{"compound": "Cr₆ZrP₄", "space_group": "P6̄m2", "method": "DFT-LDA", "density of states within about 0.4 eV of the Fermi energy [states/eV per atom]": 1.127}
{"compound": "Y₃PSbAs", "space_group": "C2/m", "method": "PET-OMAD-S (machine-learned potential)", "cell volume per atom [Å³ per atom]": 24.7}
{"compound": "CdPbBr₂I₂", "space_group": "C2/m", "system": "2D sheet, 4 layers", "method": "PBEsol+D3(BJ)", "conduction band minimum below the vacuum level [eV]": 3.73}
{"compound": "GaFeZr₄", "space_group": "P4/mcc", "method": "HSE06 hybrid DFT", "density of states within about 0.4 eV of the Fermi energy [states/eV per atom]": 0.785}
{"compound": "NiHf₄Ge₄", "space_group": "C2/m", "method": "GGA-PBEsol", "elastic Debye temperature θD [K]": 349.8}
{"compound": "MnBaP₂Se₈", "space_group": "P3̄", "method": "EV93", "maximum local spin moment [Bohr magnetons]": 3.107}
{"compound": "Fe6PtNi2", "space_group": "C2/m", "system": "Ag substituting for Pt, 1 in 4", "method": "GGA-PBEsol", "density of states within about 0.4 eV of the Fermi energy [states/eV per atom]": 1.016, "spin polarisation near the Fermi level [%]": -21.33, "total magnetization of the cell [Bohr magnetons]": 66.59, "maximum local spin moment [Bohr magnetons]": 2.631}
{"compound": "HfMnIr2Co2Al2", "space_group": "P-4m2", "system": "Hg substituting for Al (8-fold site), 1 in 8", "method": "AM05", "density of states within about 0.4 eV of the Fermi energy [states/eV per atom]": 0.382, "spin polarisation near the Fermi level [%]": 42.66, "total magnetization of the cell [Bohr magnetons]": 19.17, "maximum local spin moment [Bohr magnetons]": 3.130}